Calculated properties

According to DFT-r2SCAN, an O atom (bonded to 2 In and 1 Ga at 1.86 to 2.19 Å) in amorphous In-Ga-O with In:Ga = 2:1 (quenched structure 2, no defects) (remark: such values missed their lab check; a learned potential made the glass) has a ¹⁷O quadrupolar coupling constant C_Q of 5.45 MHz and a η (EFG) of 0.85.
According to HSE06 on r²SCAN geometries, an O atom (bonded to 3 In and 1 Ga; 3.45 Å from the defect) at interstitial H (charge +1; as a hydroxyl; nearest metals Ga at 2.4 Å, In at 2.6 Å, Ga at 2.9 Å, In at 3.0 Å and In at 3.2 Å) in amorphous In-Ga oxide (In:Ga = 1:1) (remark: such values missed their lab check; a learned potential made the glass) has a ¹⁷O quadrupolar coupling constant C_Q of -2.40 MHz.
According to HSE06 on r²SCAN geometries, an O atom (bonded to 1 Ga and 3 Zn; 2.63 Å from the defect) at an O vacancy (charge 0; the missing O was bonded to 2 In and 2 Zn; nearest metals In at 1.7 Å, In at 2.2 Å, Zn at 2.2 Å, Zn at 2.6 Å and In at 3.4 Å) in amorphous In-Ga-Zn oxide (In:Ga:Zn = 4:2:3) (remark: such values missed their lab check; a learned potential made the glass) has a ¹⁷O quadrupolar coupling constant C_Q of 1.73 MHz.
According to DFT-r2SCAN, an O atom (bonded to 1 In and 2 Ga; 3.02 Å from the defect) at interstitial H (charge -1; as H on metal; nearest metals Ga at 1.6 Å, Zn at 2.5 Å, Zn at 2.8 Å, Ga at 3.1 Å and Ga at 3.2 Å) in amorphous InGaZnO4 (cooled at 270 K/ps) (remark: such values missed their lab check; a learned potential made the glass; usually not the lowest form at this charge) has a ¹⁷O quadrupolar coupling constant C_Q of 4.80 MHz and a η (EFG) of 0.37.
According to LAK on r²SCAN geometries, an O atom (bonded to 3 In and 1 Zn; 2.88 Å from the defect) at an O vacancy holding two H (charge +2; as one H on metal and a hydroxyl; the missing O was bonded to 2 In, 1 Ga and 1 Zn; nearest metals Zn at 1.9 Å, In at 2.2 Å, Ga at 2.4 Å, In at 2.6 Å and Zn at 3.2 Å) in amorphous oxide with a metal composition of In:Ga:Zn = 2:1:2 (remark: such values missed their lab check; a learned potential made the glass) has a ¹⁷O quadrupolar coupling constant C_Q of 3.10 MHz.
At the DFT-r2SCAN level, an O atom (bonded to 2 In and 2 Zn; 3.09 Å from the defect) at an O vacancy (charge +2; the missing O was bonded to 3 In; nearest metals In at 1.9 Å, In at 2.1 Å, In at 2.6 Å, Zn at 2.9 Å and Zn at 3.3 Å) in amorphous In-Zn-O with In:Zn = 1:1 (remark: such values missed their lab check; a learned potential made the glass) shows a ¹⁷O quadrupolar coupling constant C_Q of 3.16 MHz and a η (EFG) of 0.60.
According to HSE06 on r²SCAN geometries, an O atom (bonded to 2 In and 2 Zn; 3.79 Å from the defect) at interstitial H (charge -1; as H on metal; nearest metals In at 1.8 Å, Zn at 1.9 Å, Zn at 1.9 Å, Zn at 2.3 Å and Ga at 3.2 Å) in amorphous oxide with a metal composition of In:Ga:Zn = 2:1:1 (remark: such values missed their lab check; a learned potential made the glass; usually not the lowest form at this charge) has a ¹⁷O quadrupolar coupling constant C_Q of 1.72 MHz.
According to LAK on r²SCAN geometries, an O atom (bonded to 1 Ga and 2 Zn; 3.35 Å from the defect) at interstitial H (charge -1; as H on metal; nearest metals Zn at 1.5 Å, In at 2.0 Å, In at 3.3 Å, Zn at 3.6 Å and In at 3.7 Å) in amorphous oxide with a metal composition of In:Ga:Zn = 1:1:2 (remark: such values missed their lab check; a learned potential made the glass; usually not the lowest form at this charge; includes a lasting rearrangement of the glass) has a ¹⁷O quadrupolar coupling constant C_Q of 6.16 MHz.